Simulation summary

## HfTi$_{2}$NiSi$_{4}$ (space group Pm)
MS2 results
remark: doubtful: it includes the strain energy of another functional's geometry
energy of mixing from Ti3NiSi4 and Hf3NiSi4 in the Pm structure: 29.20 meV/atom

## Hf2TiNiSi4 (space group Pm)
DFT-LDA results
remark: doubtful: it includes the strain energy of another functional's geometry
energy of mixing from Ti3NiSi4 and Hf3NiSi4 in the Pm structure: 17.05 meV/atom